Calculated properties

Q: What does a mean-field microkinetic model on RPBE//rev-vdW-DF2 (worse than guessing on published processes) give for thermal atomic layer deposition of MoSi2 on the Si-terminated (10-11) surface of hexagonal MoSi2 using Mo(CO)6 followed by SiH3CH3 (doses: 10 Pa for 2 s then 100 Pa for 10 s, with 5 s purges) (remark: this model missed its lab check; the model has no sink for the precursor's carbon, so any that stays limits growth; saturation is unsure, as dense layers rebuild the surface; no growth of MoSi2; that may be false, as this functional puts deposition too far uphill)?
A: The net Mo loading per cycle at T = 400 °C is 0.00 atoms/nm² and the net Si loading per cycle at T = 400 °C is 0.00 atoms/nm².